Simulation summary

Within r²SCAN, an O atom (bonded to 1 In and 2 Zn; 3.38 Å from the defect) at an O vacancy holding one H (charge -1; as H on metal; the missing O was bonded to 2 In and 1 Zn; nearest metals In at 2.1 Å, In at 2.1 Å, Zn at 2.2 Å, Zn at 2.7 Å and Zn at 3.6 Å) in InGaZnO$_4$ (amorphous, low density, 4.75 g/cm³) (remark: not checked against measurements; a learned potential made the glass; metals trap two of the electrons, and in HSE06 such forms are almost never as stable as charge +1; without the cell's charged background, about 0.2 eV higher per unit of positive charge; with the core hole its sign may differ) is found to have an O 1s binding energy shift in the initial-state approximation, relative to the O mean in the pristine film of -0.14 eV and a defect-induced initial-state shift in the O 1s binding energy of the same atom of 0.30 eV.

Within r²SCAN, an O atom (bonded to 3 In and 1 Ga; 2.74 Å from the defect) at an O vacancy holding one H (charge -1; as H on metal; the missing O was bonded to 3 In and 1 Ga; nearest metals In at 2.0 Å, Ga at 2.1 Å, In at 2.5 Å, In at 3.3 Å and In at 3.6 Å) in amorphous In-Ga-O with In:Ga = 3:1 (remark: not checked against measurements; a learned potential made the glass; it may ionize in a larger cell; metals trap two of the electrons, and in HSE06 such forms are almost never as stable as charge +1; includes a lasting rearrangement of the glass; without the cell's charged background, about 0.2 eV higher per unit of positive charge; with the core hole its sign may differ) is found to have an O 1s binding energy shift in the initial-state approximation, relative to the O mean in the pristine film of 0.34 eV and a defect-induced initial-state shift in the O 1s binding energy of the same atom of -0.49 eV.